DFT results

## monoclinic Al2SeTe2 (Cc)
r2SCAN+rVV10 results
computed energy band gap: 2.44 eV

## tetragonal In3Se4Tl (I422)
r2SCAN meta-GGA results
V/N: 28.6 Å³/atom

## CdI2-type zirconium diselenide
r2SCAN+rVV10 results
interlayer sliding barrier: 2.76 meV Å⁻²
interlayer sliding barrier (at the harder gap if there are two): 2.76 meV Å⁻²

## tetragonal PbSi3 (P-4m2)
r2SCAN+rVV10 results
shear modulus G: 44 GPa
Young's modulus of elasticity: 109 GPa

## spinel magnesium indium selenide
r2SCAN+rVV10 results
magnetization M: 0.00 μB per atom

## Mg2InSbO6 (R3)
HSE06 hybrid DFT results
V/N: 11.2 Å³/atom

## orthorhombic hafnium titanate (HfTiO4) (P2_12_12), (1 0 2) slab
r2SCAN+rVV10 results
surface energy per unit area: 1.44 J/m²

## triclinic AsCu2O7V(0 0 1) (P-1)
r2SCAN+U+rVV10 results
remark: perhaps lowered by a distortion
surface energy per unit area: 0.78 J/m²

## Pb2GeTe3 (P3m1)
r2SCAN+rVV10 results
magnetization M: 0.00 μB per atom

## monoclinic Co2Ga5Ti2Zr2 (P2/m)
r2SCAN meta-GGA results
V/N: 16.0 Å³/atom

## triclinic Cu2Mo3Se4(0 1 0) (P-1)
RPBE results
remark: on (010), next to Mo
Ea(CO2(g) dissociative adsorption, RPBE): 2.559 eV
RPBE dissociative adsorption energy of CO2 (adjacent fragments): 1.97 eV
transition-state energy ETS for dissociative adsorption of CO2 with the RPBE functional: 2.56 eV

## tetragonal CaPd2Zr (P4/mmm)
r2SCAN meta-GGA results
formation energy of the most stable exchange antisite pair: 1.03 eV